Simulation summary

Crystal & Symmetry & System & Functional & Remark & Ionization energy [eV] \\
\hline
Hf$_3$PtS$_8$ & - & neutral sulfur monovacancy (V$_\text{S}$) (site 4 of 4) in a sheet, 36-atom cell & HISS & doubtful & 7.1 \\
Pb$_4$CdS$_5$(100) surface & Immm & 4.1 Å film & HISS & doubtful: the cells may differ in a second way, such as a distortion that only some of them made, so their differences needn't come from the stated change & 5.6 \\
CrSeI & Pmmn & sheet, 3 layers & rVV10 & - & 5.4 \\
ScIn$_3$AlN$_5$(100) surface & Imm2 & 6.9 Å film & DFT (PBEsol) & - & 5.0 \\
HfSe$_2$ & R$\bar{3}$m & two-dimensional crystal, 2 layers & HSE12 & - & 6.3 \\
lithium azide (LiN$_3$) & - & (010) face, 6.6 Å film & DFT (PBEsol) & - & 6.0 \\
Ba$_2$CdAsBi(100) surface & Cmc2$_1$ & 9.4 Å film & BLYP & - & 3.1 \\
Zr$_2$TiO$_6$(001) surface & P4$_2$/mnm & 14.1 Å film & HSE06 hybrid DFT & - & 5.4 \\
SbSeO & C2 & two-dimensional crystal, 2 layers & r²SCAN+D3(BJ) & - & 5.4 \\
LiGeBiTe$_3$(11$\bar{2}$0) surface & P3m1 & 8.5 Å film & DFT-LDA & - & 4.8 \\
H$_2$InPO$_5$(100) surface & P$\bar{1}$ & 10.4 Å film & DFT (PBEsol) & - & 6.8 \\
LiO(11$\bar{2}$0) surface & P$\bar{6}$m2 & 9.3 Å film & r2SCAN meta-GGA & - & 4.1 \\
In$_4$AlPSb$_4$(100) surface & Imm2 & 8.9 Å film & HISS & doubtful: this k-mesh is coarse for a metal & 5.3 \\
Sc$_2$CF$_2$ & P$\bar{3}$m1 & two-dimensional crystal, 2 layers & HSE06+D3 & - & 5.4 \\
SnGe3 & C2 & (100) surface, 10.4 Å film, hydrogen-capped & BEEF-vdW & - & 4.7 \\
YO$_2$(010) surface & C2/m & 3.7 Å film & HSE06 hybrid DFT & - & 5.5 \\
RbSr$_2$TaO$_5$(010) surface & Immm & 12.5 Å film & DFT (PBEsol) & - & 4.9 \\
K$_2$CuVS$_4$(100) surface & Fddd & 5.3 Å film & HSEsol & - & 4.3 \\
RbBaBr$_3$(100) surface & Pmmn & 9.8 Å film & DFT-LDA & - & 6.2 \\
SrSnS$_2$(010) surface & P2$_1$/m & 10.4 Å film & EV93 & - & 3.4 \\
In$_2$Ga$_2$S$_3$Se & Cm & two-dimensional crystal, 2 layers & PBEsol+D3+SOC & doubtful & 6.0 \\
BaMnWO6 & P312 & (11-20) surface, 5.1 Å film & HSE06 hybrid DFT & - & 7.8 \\
chalcopyrite CuGaSe$_2$(110) surface & - & 4.0 Å film & rSCAN & - & 5.8 \\
NpSeO$_5$ & P2$_1$/m & two-dimensional crystal, 2 layers & HSE06+D3(BJ) & doubtful: the result may owe much to the strain of another method's geometry & 7.9 \\